First-principles data

formula & space group & functional & result \\
\hline
F2 H4 N2 Sn1 & C2/m & r2SCAN with spin–orbit coupling & SOC-induced valence-band spin splitting 0.00 meV; valence-band spin-splitting coefficient α 0.00 eV Å; spin splitting of the conduction band 0.00 meV; conduction band spin splitting parameter α$_c$ 0.00 eV Å \\
Bi2 Ca1 O6 Pb1 & R3 & r2SCAN with spin–orbit coupling & SOC-induced valence-band spin splitting 16 meV; spin splitting of the conduction band 150 meV \\
Ag5 Au1 F8 & I$\bar{4}$ & r2SCAN with spin–orbit coupling & SOC-induced valence-band spin splitting 13 meV; valence-band spin-splitting coefficient α 0.09 eV Å; spin splitting of the conduction band 0.00 meV \\
ordered Mg$_{0.5}$Zn$_{0.5}$Te & Pmn2$_1$ & r2SCAN with spin–orbit coupling & SOC-induced valence-band spin splitting 0.00 meV; spin splitting of the conduction band 0.00 meV; conduction band spin splitting parameter α$_c$ 0.08 eV Å \\